First-principles data

Formula & System & Method & Remark & Result \\
\hline
amorphous In-Ga-Zn oxide (In:Ga:Zn = 1:3:6) & 21 Ga atoms, defect-free, quenched sample 6 & DFT-r2SCAN & such values missed their lab check; a learned potential made the glass & mean absolute ⁷¹Ga quadrupolar coupling constant C_Q over all sites 18.4 MHz; mean absolute ⁷¹Ga quadrupolar coupling constant C_Q over the 19 sites coordinated by 4 O atoms 18.8 MHz \\
a-In-Ga-O (cation ratio In:Ga = 1:1) & without defects & r²SCAN with semicore states & such values missed their lab check; a learned potential made the glass & average magnitude of the ⁷¹Ga quadrupole coupling constant C_Q, maximum of 8 quenched samples 19.1 MHz; 1σ scatter of the mean quadrupole coupling constant magnitude C_Q of ⁷¹Ga over 8 quenched samples 0.9 MHz \\
a-Ga-Zn-O (cation ratio Ga:Zn = 1:2) & 24 Ga atoms, undefected host, quenched structure no. 3 & HSE06 on r²SCAN geometries & such values missed their lab check; a learned potential made the glass & mean absolute ⁷¹Ga quadrupolar coupling constant C_Q over all sites 14.6 MHz; mean absolute ⁷¹Ga quadrupolar coupling constant C_Q over the 23 sites coordinated by 4 O atoms 15.0 MHz \\